rev-vdW-DF2 predicts that monoclinic WTeSe (C2/m) has a magnetization M of 0.0 μB/atom.
DFT (r2SCAN) predicts that tetragonal Sc3Zr4MoN8 (I4/mmm) (remark: the magnetic order is undecided) has a magnetization M of 0.1 μB/atom.
DFT (r2SCAN) gives GdBi11O12(SO3)6 (P1) (remark: the magnetic order is undecided) a magnetization M of 0.1 μB/atom.
DFT (r2SCAN) predicts that triclinic Cs2NiPd29S4 (P1) (remark: the magnetic order is undecided) has a magnetization M of 0.2 μB/atom.
r²SCAN+rVV10 gives BaSr2La2ThTe6 (P-4m2) a magnetization M of 0.0 μB/atom.
r²SCAN+rVV10 gives monoclinic tellurium dioxide (TeO2) (C2/c) a magnetization M of 0.0 μB/atom.
DFT (r2SCAN) gives orthorhombic Sr3Nb4O12 (Pnma) a magnetization M of 0.0 μB/atom.
DFT (r2SCAN) gives GaSnSbO6 (P42nm) a magnetization M of 0.0 μB/atom.
r²SCAN+rVV10 gives rhombohedral yttrium borate (YBO3) (R-3c) a magnetization M of 0.0 μB/atom.
DFT (r2SCAN) predicts that orthorhombic Ba2Y2O5 (Pnma) has a magnetization M of 0.0 μB/atom.
DFT (r2SCAN) predicts that hexagonal KHf2TaN4 (P6_3mc) has a magnetization M of 0.0 μB/atom.
hybrid DFT (HSE06) predicts that AlTaO4 (Pbcn) has a magnetization M of 0.0 μB/atom.
DFT (r2SCAN) gives trigonal Ti3B4F2 (P-3m1) a magnetization M of 0.0 μB/atom.
r²SCAN+U gives monoclinic K2V(PO4)2 (C2/m) (remark: the magnetic order is undecided) a magnetization M of 0.1 μB/atom.
DFT (r2SCAN) gives cubic PaAuIn (F-43m) a magnetization M of 0.0 μB/atom.
r²SCAN+U predicts that MgNiPt3O8 (R-3m) has a magnetization M of 0.0 μB/atom.